Q: What does ωB97X-D3(BJ) give for the product complex of the gas-phase ligand exchange Ni(Me-amd)2 + AlH3 → NiH(Me-amd) + AlH2(Me-amd) (singlet; Me-amd: N,N'-dimethylacetamidinate) (remark: spin-contaminated)?
A: The entropy relative to the separated reactants at 298 K and 1 bar is -185.0 J/(mol K), the N–Al distance for the extra bond between the two reactants is 1.94 Å, the Mayer bond order for the additional inter-reactant N-Al bond is 0.64 and the q$_{Hirshfeld}$ (first reactant fragment) is 0.16 e.

Task: estimate the ωB97X-D3(BJ) result for the entrance-channel complex of the gas-phase Al(CH$_{3}$)$_{3}$ + O → Al(CH$_{2}$)(CH$_{3}$)$_{2}$ + OH abstraction (triplet spin state).
Answer: entropy relative to the separated reactants at 298 K and 1 bar -99.6 J/(mol K), Al–O distance for the extra bond between the two reactants 1.76 Å, Mayer bond order for the additional inter-reactant Al-O bond 1.08, q$_{Hirshfeld}$ (first reactant fragment) 0.30 e and summed atomic spin populations Σρ_spin of the reactant 1 fragment 1.04

Q: What does ωB97X-D3(BJ) give for the reactant complex of the gas-phase protolysis MoO2F2 + (CH3)2NNH2 → MoO2(CH3N(CH3)NH)F + HF (singlet)?
A: The entropy relative to the separated reactants at 298 K and 1 bar is -185.3 J/(mol K) and the q$_{Hirshfeld}$ (first reactant fragment) is -0.25 e.

Task: estimate the ωB97X-D3(BJ) result for the product complex of the gas-phase silylation Sc(Me-amd)Cp2 + Si2H6 → Sc(SiH3)Cp2 + SiH3N(C(CH3)(NCH3))(CH3) (singlet; Me-amd: N,N'-dimethylacetamidinate).
Answer: entropy relative to the separated reactants at 298 K and 1 bar -203.5 J/(mol K) and q$_{Hirshfeld}$ (first reactant fragment) 0.20 e